Calculated properties

Compound & Space group & System & Theory & Remark & Result \\
\hline
α-cristobalite SiO2(101) with 4.9 Q³ silanols/nm² & - & surface O atom (bonded to Si, and to Hf of the adsorbate; 0.3 Å below the adsorbate-free surface's top heavy atom) beside the adsorbed product of the step O-Hf(C5H5)(NMe2)2* → O-Hf(C5H5)(NMeCH2)* + HNMe2 (earlier: HfCp(NMe2)3 binds at O-H and loses NMe2 as HNMe2), coverage 0.61 per nm² & r2SCAN on r2SCAN+rVV10 geometries & the product may have lower forms & ground-state Bader charge of O -1.47 e; final-state Bader charge of O, including the core-hole charge -0.83 e \\
wurtzite Al0.83Sc0.17N with Gd on 4.17% of the cation sites & - & stress-free, one quasi-random Al38Sc8Gd2N48 cell, single domain & DFT-PBEsol & not checked against measurements & elastic stiffness C11 309 GPa; elastic stiffness C12 140 GPa; elastic stiffness C13 123 GPa; elastic stiffness C33 252 GPa; elastic stiffness C44 93 GPa \\
Si2N2O & #36 & missing Si atom (v_Si), charge -1, spin 1/2, about C1 symmetry, nucleus: O with 2 Si at 1.63 to 1.81 Å, 3.05 Å from the atom with the most spin & hybrid DFT (HSE06) & this charge is never the stable one & smallest-magnitude principal value of the ¹⁷O hyperfine tensor -4.45 MHz; oxygen-17 hyperfine interaction tensor eigenvalue with the middle absolute value -4.48 MHz; oxygen-17 hyperfine interaction tensor eigenvalue farthest from zero -10.8 MHz; core contribution to the ¹⁷O Fermi contact term 1.47 MHz \\
Si & - & As–vacancy pair (As_Si–v_Si), charge +1, atom: Si with 3 Si at 2.34 to 2.36 Å and 1 As at 2.41 Å, 2.4 Å from the defect & PBEsol ΔSCF on r2SCAN geometries & such values missed their lab check; one k-point can split like atoms by about 0.3 eV; the frozen core may make Si's shifts 10 to 20% too large & Si 2p core-level shift relative to the perfect crystal 0.36 eV \\
graphite cut parallel to the (0001) plane & - & one impact of a neutral 48 eV Ar atom, incident along the normal, on a line that passes 0.70 Å from C at the top and 0.72 Å from C at the top, slab at 0 K, depths below the host's highest atom, negative above it & r2SCAN molecular dynamics & one trajectory, not a mean & distance from the impinging particle to its closest neighbor after 34.9 fs of simulation time 2.21 Å; distance from the impinging particle to its closest neighbor after 70.6 fs of simulation time 1.77 Å; distance from the impinging particle to its closest neighbor after 102.9 fs of simulation time 2.56 Å; distance from the impinging particle to its closest neighbor after 113.1 fs of simulation time 3.10 Å; distance from the impinging particle to its closest neighbor after 122.9 fs of simulation time 3.53 Å; distance from the impinging particle to its closest neighbor after 141.9 fs of simulation time 3.83 Å \\
formation of the TaO(NH2)2⁺/NH2⁻ ion pair in electron collisions with free TaO(NH2)3 molecules & - & - & CCSD(T)//ωB97X-D3(BJ) & not checked against measurements & E_th (thermochemical, 0 K) 10.79 eV \\
substrate-free HfO2 film with a thickness of 6 cation layers, cut parallel to the (100) plane of the polar Pca21 crystal & - & polar axis c, with 1 × (O added as a peroxide) on each face per 25 Å² cell & one-shot HSE06 on r2SCAN+rVV10 orbitals and geometries & not checked against measurements & γ_surf (mean of both faces, relative to the crystal and free O2 at 0 K) 1.71 J/m²; energy with respect to the bulk monoclinic (P21/c) phase and isolated O2 at 0 K 521.0 meV per cation; energy of the uncleaved crystal above the bulk monoclinic phase (space group P21/c) 71.9 meV per cation; chemisorption energy per O from O2 as a peroxo species on the bare film (negative when favoured) 0.281 eV; shift in bulk-based ionization potential from the bare-slab value (averaged over both surfaces) -0.23 eV \\
amorphous multicomponent oxide with In, Ga and Zn cations in a mole ratio of 3:1:2 & - & In atom (neighbours O at 2.05, 2.22, 2.33, 2.44 and 2.63 Å; H at 1.70 Å; nearest metal Zn at 3.05 Å; 1.7 Å from the defect) at interstitial H (charge -1; as H on metal; nearest metals In at 1.7 Å, Ga at 1.9 Å, Zn at 2.9 Å, Ga at 3.0 Å and Ga at 3.2 Å) & HSE06 ΔSCF on r2SCAN geometries & not checked against measurements; a learned potential made the glass; usually not the lowest form at this charge; without the cell's charged background, about 0.2 eV higher per unit of positive charge & ΔE_B(In 3d) with respect to the pristine-film In average 0.16 eV \\